crystal, space group, system, method, remark, result
α-cristobalite SiO2(101) slab bearing 4.9 single silanols (≡Si-OH) per square nanometer of surface, -, "loss peak (mostly the O-H stretch of hydrogen-bonded OH bonded to Si) in the infrared difference spectrum (after less before, reacting groups only, field normal to the surface, 20 cm-1 line width) of the step O-HfCl(OH)2* + H2O → O-Hf(OH)3* + HCl (earlier: HfCl4 binds at O-H and loses Cl as HCl, then H2O replaces the grafted group's Cl with OH, releasing HCl (twice)), cell covering 1.6 square nanometres", r²SCAN+rVV10, such values missed their lab check in r2SCAN+rVV10; the product may have lower forms, harmonic normal-mode frequency 3411 cm-1
clean Ru(0001), -, "band of the antisymmetric C-H stretch of CH3 bonded to three Ru (2 modes per cell) at the reacting site after the step OMe* → O* + CH3* (earlier: OMe is adsorbed alone), cell covering 1.0 square nanometres", rev-vdW-DF2, such values missed their lab check in r2SCAN+rVV10; the product may have lower forms, harmonic band position averaged over modes with intensities as weights 2759 cm-1
monoclinic hafnium(IV) oxide, P21/c, "Si_Hf–Ta_Hf pair, charge 0, C1 symmetry, local vibrational mode: the highest of 2, mainly a stretch of O-Si", PBEsol at r²SCAN's lattice, "its lab check passed, but had no case like this", mode frequency (harmonic) 819 cm-1
"NH2/NH-terminated β-Si3N4(0001) (6.0 NH2 nm⁻², 6.0 NH nm⁻²)", -, "band of the N-H stretch of hydrogen-bonded NH bonded to two Si (one mode per cell) at the reacting site after the step Ru(dmbd)(CO)3 → Ru(dmbd)(CO)2* + CO (dmbd = 2,3-dimethylbutadiene), cell covering 1.5 square nanometres", DFT (PBEsol), such values missed their lab check in r2SCAN+rVV10; the product may have lower forms, harmonic normal-mode frequency 3375 cm-1
alpha-gallium mononitride, -, "S_N–F_i pair, charge 0, Cs symmetry, local vibrational mode: the 3rd highest of 7, mostly of atoms other than the defect's F, in a phonon gap", PBEsol at r²SCAN's lattice, "its lab check passed, but had no case like this", mode frequency (harmonic) 506 cm-1
"Si (001) (2×1 phase, H-capped elsewhere)", -, "band of the scissor of BH2 bonded to two Si (one mode per cell) at the reacting site after the step BH3(g) → BH2* + H* (at neighbouring atoms of two dimers in one row (bare Si and bare Si)), cell covering 2.4 square nanometres", r²SCAN+rVV10, the product may have lower forms, harmonic normal-mode frequency 1095 cm-1; harmonic wavenumber with deuterium substituted for hydrogen 853 cm-1
amorphous InGaZnO4 with 6.9 OH per nm², -, "band of the O-H stretch of weakly hydrogen-bonded OH bonded to Ga (one mode per cell) at the reacting site before the step O-SiH2(NHtBu)* + H2O → O-SiH2(OH)* + tBuNH2 (earlier: SiH2(NHtBu)2 binds at O-H and loses NHtBu as tBuNH2), 1.2 nm² cell", r²SCAN+rVV10, "such values missed their lab check in r2SCAN+rVV10; one small patch, and a learned potential made the glass", harmonic normal-mode frequency 3817 cm-1; harmonic wavenumber with deuterium substituted for hydrogen 2778 cm-1
hydroxyl-covered (0001) face of alpha-Al2O3 with 15.3 bridged OH groups/nm², -, "band of the antisymmetric C-H stretch of CH2 bonded to two C (mixed with the symmetric C-H stretch of CH3 bonded to C; one mode per cell) at the reacting site after the step O-H* + Ru(EtCp)2 → O-Ru(EtCp)* + EtCpH, cell covering 1.4 square nanometres", DFT (PBEsol), such values missed their lab check in r2SCAN+rVV10; the product may have lower forms, harmonic normal-mode frequency 2938 cm-1